Formula, Space group, System, Method, IP [eV]
(100) AuCsTe2Se surface, "C2/c, no. 15", film 9.7 angstroms in thickness, EV93, 4.0